Calculated properties

Within DFT-r2SCAN, a Zn atom (bonded to 5 O; 3.08 Å from the defect) at an O vacancy holding one H (charge +1; as H on metal; the missing O was bonded to 1 In, 1 Ga and 2 Zn; nearest metals Ga at 2.0 Å, Zn at 2.2 Å, Zn at 2.4 Å, In at 3.0 Å and Ga at 3.1 Å) in InGaZnO4 in the amorphous state (remark: such values missed their lab check; a learned potential made the glass; the sign means little, as η is near 1) is found to have a ⁶⁷Zn NQCC (C_Q) of -14.3 MHz and a ηQ of 0.99.